Calculated properties

With LAK on r2SCAN geometries, we obtain for an H atom (neighbours Zn at 1.75 Å (which has 3 O), Zn at 1.77 Å (3 O); nearest O at 2.56 and 2.71 Å) at an O vacancy with one H 2.1 Å away (charge 0; as H on metal; the missing O was bonded to 2 In and 1 Zn; the metals nearest to the vacant site are In at 2.1 Å, In at 2.1 Å, Zn at 2.4 Å, Zn at 3.6 Å and Zn at 3.6 Å) in amorphous InGaZnO4 of low density (5.53 g/cm³) (remark: not checked against measurements; a learned potential made the glass; the structure isn't a minimum in HSE06; it may ionize in a larger cell; this form is never the stable one in HSE06) a one-third of the trace of the ¹H hyperfine tensor of 66.2 MHz, a principal value of A(¹H) with the smallest magnitude of 63.8 MHz, a middle eigenvalue of the ¹H hyperfine matrix (ordered by magnitude) of 64.6 MHz and a ¹H A-tensor principal value (largest by absolute value) of 70.2 MHz.